Calculated properties

| crystal | space group | case | theory | conduction band minimum below the vacuum level [eV] | experimental value |
|---|---|---|---|---|---|
| (100) BaMgO2 surface | P4/nmm | film thickness 11.8 Å | r2SCAN+D4 | 0.91 | - |
| Ca2PbSnO6 | - | (010) film, about 12 Å thick (on the ordered crystal's own axes) | PBEsol | 5.23 | - |
| Al4PAsSb2 | P3m1 | (11-20) surface, 8.3 Å film | HSE06 | 3.68 | - |
| Hf2SSe3 | - | two-dimensional crystal | PBEsol | 5.11 | - |
| (001) Ge2Si3 surface | C2/c | hydrogen-terminated film, 9.3 Å thick | r2SCAN | 3.37 | - |
| h-BN | P63/mmc | sheet, 5 layers | r2SCAN+rVV10 | 1.27 | BN (cubic, F-43m): electron affinity -0.3 eV |
| SrSn2Se3 | - | (010) film, about 11 Å thick (on the ordered crystal's own axes), with S for the outermost Se | mTASK | 2.25 | - |
| (010) Ag2In2S5Zn surface | Cm | film thickness 6.0 Å | HSE06 | 4.66 | - |
| (11-20) In5N3P2 surface | R3m | film thickness 5.6 Å | PBEsol | 4.59 | - |
| Br2CdI2Pb | C2/m | two-dimensional crystal, number of layers: 4 | N12 | 3.71 | - |
| (110) GeHfO4 surface | I4_1/amd | film thickness 11.8 Å | TASK | 2.72 | - |
| (100) RbSbSr surface | P4/nmm | film thickness 5.6 Å | PBEsol | 1.68 | - |